{"formula": "CoPt2Ni2", "sg": "Imm2", "xc": "DFT (PBEsol)", "DOS within ~0.2 eV of EF [states/eV per atom]": 1.250, "spin polarisation near the Fermi level [%]": -66.38, "highest spin moment of any atom [μ_B]": 1.945}